At the rev-vdW-DF2 level, an ordered monolayer of the amine C8H19N (R-NH2 → RNH2*, R = octyl) on bare rutile GeO2(110) (remark: this kind of calculation missed its lab check; sensitive to the slab's thickness; at one density or more, not every molecule is bonded to the surface) shows a SAM packing density with the lowest energy per adsorbate (2.8 vs 3.74 vs 4.2) of 2.80 molecules/nm².
According to RPBE on rescaled r²SCAN geometries, cleavage on the (210) plane of NiAl [Pm-3m, No. 221] (cleavage between adjacent Ni and Al planes spaced 0.64 Å apart) (remark: not checked against measurements; may be of another magnetic state) has an ideal work of separation to form two surfaces relaxed with (1×1) periodicity of 3.64 J/m2, an unrelaxed work of separation (both surfaces combined) of 3.82 J/m2 and an ideal cleavage strength (rigid separation, estimated at the opening where the r2SCAN stress peaks) of 22.8 GPa.
At the r²SCAN+rVV10 level, the band of the bend of OH bonded to Ga and In (one mode per cell) at the reacting site after the step O-H* + O-HfCl3* → (O)2HfCl2* + HCl (earlier: HfCl4 binds at O-H and loses Cl as HCl) on amorphous InGaZnO4 surface model (OH coverage = 6.9 nm⁻²) (cell covering 1.2 square nanometres) (remark: not checked against measurements; one small patch, and a learned potential made the glass; the product may have lower forms) shows an IR intensity per cell with the field normal to the surface of 24 km/mol.
According to r²SCAN, V_O + N near the interface of a-HfO2 on a-InGaZn4O7 (0.2 Å into the a-HfO2 from interface 1) (remark: one site in one model; one charge is only metastable; includes a wider rearrangement of the stack; the same calculation in HSE06 missed its lab check) has a thermodynamic transition level ε(+2/+1) relative to the valence band maximum of amorphous InGaZn4O7 of 1.49 eV, a thermodynamic transition level ε(+1/0) relative to the valence band maximum of amorphous InGaZn4O7 of 2.36 eV and a thermodynamic transition level ε(+1/-1) relative to the valence band maximum of amorphous InGaZn4O7 of 1.70 eV.
According to r²SCAN+rVV10, the band of the Hf-Cl stretch of Cl bonded to Hf (mixed with the motion of the slab's own bonds; the lower in wavenumber of 2 such; 2 modes per cell) at the reacting site after the step HfCl4 → HfCl3* + Cl* on bare Si(100), with buckled dimers (p(2×2)) (1.2 nm² cell) (remark: not checked against measurements; the product may have lower forms; less sure, as it couples to atoms that were held) has an IR intensity per cell with the field normal to the surface of 3.1 km/mol.
According to HSE06, P on Si's site next to P on Si's site in HfSiO4 [I41/amd] (charge -1, spin 1/2, about C1 symmetry, nucleus: O with 1 P at 1.74 Å and 2 Hf at 2.15 to 2.24 Å, 1.74 Å from the atom with the most spin) (remark: this charge is never the stable one) has a ¹⁷O HFC principal value A_ii (lowest in magnitude) of -65.7 MHz, a ¹⁷O principal hyperfine coupling constant (middle by magnitude) of -66.2 MHz, a ¹⁷O HFC principal value A_ii (greatest in magnitude) of -96.1 MHz and a core-polarisation term of the isotropic ¹⁷O HFCC of 6.87 MHz.
At the r²SCAN with HSE06 band edges level, a Mn-for-Bi substitution (MnBi) in Aurivillius-phase SrBi2Ta2O9 [Cmc21, No. 36] (remark: less sure for a partly filled d or f shell; the host's gap is unsure; this method missed its lab check) shows a transition level ε(4+/3+) measured from the VBM of 0.82 eV, a transition level ε(4+/3+) measured down from the CBM of 2.94 eV, a transition level ε(3+/+) measured from the VBM of 1.04 eV, a transition level ε(3+/+) measured down from the CBM of 2.72 eV, a transition level ε(+/0) measured from the VBM of 1.49 eV and a transition level ε(+/0) measured down from the CBM of 2.27 eV.
At the DD-PBE0 on HSE06 geometries level, a Ti-for-Si substitution next to a Be-for-Si substitution (TiSi–BeSi) in 4H-SiC (4H, charge state 0, S = 1, Si(h) and Si(k) sites, approx. Cs symmetry) (remark: such values missed their lab check; not corrected for spin contamination) shows an axial ZFS D_SS from the spin-spin interaction alone of 1915 MHz and a magnitude of the transverse zero-field splitting from dipolar spin-spin coupling alone of 366 MHz.